LC-ωPBE-D3(BJ)/SMD//B3LYP-D4 predicts that NH2OH-induced Hf-O bond rupture in the Hf(OH)3-OHf(OH)3 cluster model of HfO2 in aqueous media with the reagent's O as the donor atom (pathway with the entering group first bound to the metal, at 1 M etchant with 3 more explicit waters) (remark: this method missed its lab check; the metal has fewer neighbors than in many solids, so may react far more easily than its film; the metal may hold too few waters; ωB97M-V's barriers on metals are below measured ones; forms with a further bridge, which can be much lower, were left out) has a Gibbs free energy barrier at 25 °C (largest rise from the reactants or any preceding minimum) of 53.0 kJ/mol and a common logarithm of the transition-state theory (TST) rate per bond per second in 1 molar etchant at 25 °C of 3.5.
PBEsol on HSE06 geometries predicts that interstitial H in zinc-blende InP (space group F-43m) (charge 0, spin 1/2, about C3v symmetry, nucleus: P with 1 H at 1.46 Å and 3 In at 2.57 Å, 3.02 Å from the atom with the most spin) (remark: this charge is never the stable one; the isotropic part lacks core polarization; in a test radical the isotropic part was over 25% off the all-electron value) has an isotropic ³¹P hyperfine coupling constant of 267 MHz and a ³¹P anisotropic hyperfine coupling constant b (A∥ = a + 2b) of -7.67 MHz.
HSE06 on r²SCAN geometries predicts that an O atom (bonded to 1 In and 3 Zn at 1.92 to 2.19 Å) in indium zinc oxide (amorphous, 1 In per 3 Zn) (defect-free, melt-quenched sample 6) (remark: such values missed their lab check; a learned potential made the glass) has a ¹⁷O quadrupolar coupling constant C_Q of 2.11 MHz.
r²SCAN+rVV10//rev-vdW-DF2 gives the reaction Al(N(CH3)2)2(EtCp)* → Al(N(CH3)2)(EtCp)* + N(CH3)2* on Al/Ru-terminated RuAl(110) (remark: the same calculation in rev-vdW-DF2 missed its lab check; the slab's lower magnetic state isn't used) a transition-state energy referenced to the vapour-phase reactant of -3.23 eV.
r2SCAN gives a Ga atom (with a share of the trapped electrons; neighbours O at 1.89, 1.89 and 1.95 Å; nearest metal In at 2.88 Å; 1.5 Å from the defect) at an O vacancy (charge 0; the missing O was bonded to 3 In and 1 Ga; nearest metals Ga at 1.5 Å, In at 2.2 Å, In at 2.2 Å, In at 2.8 Å and In at 3.6 Å) in amorphous In-Ga-Zn oxide (In:Ga:Zn = 10:1:1) (remark: a learned potential made the glass; the structure isn't a minimum in HSE06; includes a lasting rearrangement of the glass) a Δn_s in the atomic sphere relative to the same atom without the defect of 0.13.
DD-r²SCAN + one-dimensional multiphonon theory with HSE06 coupling predicts that cadmium on the zirconium site (CdZr) in monoclinic ZrO2 (total spin moment of 2 μB in the +2 charge state and 1 μB in the +1 charge state) (remark: the same atoms are lower as another defect; the host also self-traps holes; from an extrapolated curve; such values missed their lab check badly, and real capture can be far faster) has a direct nonradiative multiphonon hole capture cross section at T = 300 K, initial charge state +1 of 2e-17 cm².
r²SCAN on HSE06 geometries gives F on O's site next to W on Hf's site in HfZrO4 (space group Pc) (polar orthorhombic phase, Hf and Zr in alternate (001) planes, charge 0, spin 3/2, on the O site with 2 Hf and 1 Zr at a mean 2.11 Å, about C1 symmetry, nucleus: O with 2 Zr at 2.01 to 2.14 Å and 1 W at 2.06 Å, 2.06 Å from the atom with the most spin) a net spin within the atom's Voronoi cell of 0.113 electrons.
TASK on r²SCAN+rVV10 geometries predicts that W-site-doped 2H-WS2 (P63/mmc) with an atomic ratio V/(W + V) of 3.12% (5.7×10²⁰ cm⁻³) (non-SOC calculation, bulk layered phase, ordered array of charge-neutral dopants, undoped lattice constants from r2SCAN+rVV10) (remark: not checked against measurements) has an ε_v − ε_F for the undoped host with a jellium background at matched hole concentration of 0.371 eV.
RPBE//r²SCAN+rVV10 gives the reaction O-H* + Mn(iPr-amd)2 → O-Mn(iPr-amd)* + HiPr-amd (first ligand exchange; iPr-amd = N,N'-diisopropylacetamidinato) on hydroxylated monoclinic HfO2(-111) with 2.3 terminal and 2.3 bridging OH/nm² (surface cell area 1.31 nm²) (remark: r2SCAN+rVV10 missed its lab check on barriers; a barrierless path may exist) a maximum uphill energy along the full pathway through desorption, from any state to any later one of 1.68 eV.
r2SCAN predicts that a Ga atom (bonded to 5 O at 1.87 to 2.12 Å) in In-Ga-Zn oxide (amorphous, 2:3:1 metal atomic ratio) (defect-free, melt-quenched sample 4) (remark: such values missed their lab check; a learned potential made the glass) has a ⁷¹Ga NMR quadrupolar coupling parameter C_Q of 12.5 MHz and a quadrupolar asymmetry parameter η_Q of 0.12.
r²SCAN+rVV10 predicts that the etch step CHF3(g) → CHF2 (on 2 Cu) + F (on 2 Cu) (CHF3 breaking its C-F bond) on bare Cu(110) (1.08 nm² cell) has a ZPE(TS) − ZPE(adsorbed state) of -0.12 eV, a ZPE(TS) − ZPE(separated reactants) of -0.11 eV, a ΔZPE of adsorption before reaction of 0.01 eV and a zero-point vibrational energy correction to the reaction energy, separated reactants to product of -0.08 eV.
RPBE//rev-vdW-DF2 predicts that the reaction Ni(CH2CHCH2)(Cp)* → Ni(cyclo[CCHCHCHCH])(CH2CHCH2)* + H* on Al-terminated NiAl(100) (remark: this method puts whole depositions too far uphill; an adsorbate's ring lies on the surface, and has nearly left its metal) has a Δ_rE for separately adsorbed species of -0.60 eV.